## alpha-cristobalite SiO₂ (101) surface carrying 4.9 × 10¹⁴ single silanols/cm², band of the Si-O stretch of OH bonded to Si (mixed with the motion of the slab's own bonds; bend of OH bonded to Si; the higher in wavenumber of 2 such; 2 modes per cell) at the reacting site after the step O-H* + SiMe3(OEt) → O-SiMe2(OEt)* + CH4, 1.6 nm² cell
r²SCAN+rVV10 results
remark: such values missed their lab check in r2SCAN+rVV10; the product may have lower forms
lower end of the band's harmonic frequency range: 975 cm-1
ω_harm (highest mode of the band): 991 cm-1

## β-Si₃N₄(0001) functionalized with NH₂ at 6.0/nm² and NH at 6.0/nm², band of the rock of NH2 bonded to Si (2 modes per cell) at the reacting site before the step N-HfCl(NH2)2* + NH3 → N-Hf(NH2)3* + HCl (earlier: HfCl4 binds at N-H and loses Cl as HCl, then NH3 replaces the grafted group's Cl with NH2, releasing HCl (twice)), 1.5 nm² cell
r²SCAN+rVV10 results
remark: such values missed their lab check in r2SCAN+rVV10
lower end of the band's harmonic frequency range: 899 cm-1
ω_harm (highest mode of the band): 923 cm-1